Calculated properties

SG4 predicts that Ni10Si2SeS3 [Amm2] has an electronic density of states near the Fermi level (within about 0.4 eV) of 0.565 states/eV per atom.
HISS predicts that FeTa [Pm3̄m] has a calculated band-gap energy of 0.00 eV.